tetragonal Ti₃Cu₄ [I4/mmm], uniaxially strained by -0.5% along [001]; EAM (force field) (remark: doubtful: it relaxed to a cell whose proportions differ from the given one's by over 8%); energy relative to the unstrained cell: -0.018 meV/atom; uniaxial stress, positive in tension: -0.197 GPa
BaAl2O4 [Ama2]; DFT-r2SCAN; mean electronic relative permittivity: 2.869; long-wavelength refractive index (mean over directions): 1.694; vs expt.: BaAl2O4 (P63): refractive index 1.683 (at 589 nm)
cubic Ti₂WNi [Fm3̄m], uniaxially strained by +0.5% along [001]; EAM (force field) (remark: without LO-TO splitting); highest zone-center phonon: 248 cm⁻¹
tetragonal Al₅Ni [P4/mmm]; PBEsol+DMFT; largest lasting moment of a d shell in the paramagnet: 0.045 μB; largest instantaneous moment of a d shell: 0.949 μB; mass enhancement of the quasiparticles: 1.049
MoTeS4 [P2/m], +2% biaxial strain in the (100) plane; r²SCAN+rVV10 (remark: without LO-TO splitting); highest zone-center phonon: 304 cm⁻¹
InGa2Al2Sb5 [R3m]; DFT-r2SCAN; formation energy: -0.23 eV per atom
monoclinic InGaY₄P₆ [Cm]; GW (G0W0@r²SCAN); theoretical smallest direct gap: 0.541 eV
CaAg3B [P-6m2]; DFT-r2SCAN; theoretical band gap: 0.00 eV
tetragonal AsNbO₄ [I4₁/a]; DFT (LDA) (remark: doubtful: it includes the strain energy of another functional's geometry); formation energy: -2.21 eV per atom
VTi2Se6 [R-3], on the lattice of SnTi2Se6; r²SCAN+D3(BJ); lowest optical phonon at the zone centre (negative if imaginary): 82.63 cm⁻¹
HfZrS3Se [Pm], +2% uniaxial strain along [001]; HSE06+D3; lattice constant a: 6.089 Å; lattice constant b: 3.658 Å; lattice constant c: 6.473 Å; density: 5.124 g/cm³; mean distance to the nearest neighbour: 2.562 Å; shortest distance from S to its first shell of neighbours: 2.528 Å
LiAlI4 [I-4], -0.5% biaxial strain in the (100) plane; DFT-PBEsol; volume: 38.9 Å³ per atom
monoclinic Sr₂Ca₂Mg₂AsP₃ [Cm], applied [001]–[010] shear of +0.75%; MACE-MPA-0 (machine-learned potential) (remark: without LO-TO splitting); highest zone-center phonon: 311 cm⁻¹
Mo4RuAlN2 [P-6m2]; PET-MAD-S 1.6 (machine-learned potential); lowest optical phonon at the zone centre (negative if imaginary): 43.37 cm⁻¹
monoclinic NbOClBr₂ [C2], uniaxially strained by -0.8% along [100]; r²SCAN+D3(BJ)-ATM; energy relative to the unstrained cell: 0.106 meV/atom; uniaxial stress, positive in tension: -0.170 GPa
tetragonal SrAg₂Sn₂ [I4/mmm]; rev-vdW-DF2; density of states within about 0.2 eV of the Fermi level: 0.347 states/eV per atom
H4NF [P63mc], at 3 GPa; MS1; theoretical band gap: 6.66 eV
cubic VPdSb [F4̄3m], P = 2.5 GPa; DFT (LDA); lowest optical phonon at the zone centre (negative if imaginary): 179.9 cm⁻¹
tetragonal CaMgIn [P4/nmm]; MS-PBEl; formation energy: -0.36 eV per atom
hexagonal Zr₄SnC₂As [P6̄m2]; DFT-PBEsol; volume: 16.8 Å³ per atom
K2Ag2ThS4 [C2/m], +0.8% uniaxial strain along [100]; DFT-r2SCAN; lowest optical phonon at the zone centre (negative if imaginary): 56.64 cm⁻¹
trigonal In₅GaAs₆ [P31m]; DFT-r2SCAN; density: 5.511 g/cm³; mean distance to the nearest neighbour: 2.565 Å; lattice constant a: 7.372 Å; lattice constant c: 6.999 Å; mean distance from the As site to its 4 nearest neighbours: 2.614 Å
rhombohedral Ti₂ZrMo₂ [R3̄m]; MS0; density of states within about 0.2 eV of the Fermi level: 1.172 states/eV per atom
orthorhombic CN [Pnnm], -1.5% (010) biaxial strain; HISS; lowest optical phonon at the zone centre (negative if imaginary): 337.9 cm⁻¹
tetragonal AlBP₂ [P4̄m2], P = 8 GPa; DFT-HSE06; theoretical smallest direct gap: 1.413 eV
rhombohedral Sr₂BiSbO₆ [R3̄]; DFT-r2SCAN (remark: doubtful: the cell and its end members may not have kept one structure); energy of mixing from SrBiO3 and SrSbO3 in the R-3 structure: -144.8 meV/atom
Mg3Sc4Hf [P4/mmm]; DFT-HSE06 (remark: doubtful: it includes the strain energy of another functional's geometry); formation energy: -0.03 eV per atom
monoclinic CrAs₂ [C2/m]; DFT-r2SCAN; shortest distance from Cr to its first shell of neighbours: 2.446 Å; longest distance from Cr to its first shell of neighbours: 2.863 Å
cubic PdNiSb [F4̄3m], cell parameters taken from AuNiSb; DFT-PBEsol; magnetic moment: 0.00 μB per atom
trigonal Cd₂Ga₂S₅ [P3̄m1], cell parameters taken from Mg₂Ga₂S₅; HSE06+D3; lowest optical phonon at the zone centre (negative if imaginary): 41.39 cm⁻¹
Ag2PbS3 [Cmc21]; SevenNet-0 (machine-learned potential); lowest optical phonon at the zone centre (negative if imaginary): 16.34 cm⁻¹
Mg2ThS4 [Cmmm]; DFT-PBEsol; static dielectric constant: 19.7